Calculated properties

InGaZnO4 with an amorphous structure, O atom (bonded to 2 Ga and 1 Zn; 3.81 Å from the defect) at interstitial H (charge -1; as H on metal; nearest metals In at 1.9 Å, In at 2.2 Å, Ga at 2.6 Å, Ga at 2.6 Å and Zn at 2.8 Å) by DFT-r2SCAN (remark: not checked against measurements; a learned potential made the glass; usually not the lowest form at this charge; without the cell's charged background, about 0.2 eV higher per unit of positive charge; with the core hole its sign may differ) → O 1s binding energy shift in the initial-state approximation, relative to the O mean in the pristine film -0.01 eV, initial-state O 1s core-level shift (CLS) from the same atom's binding energy in the pristine structure -0.14 eV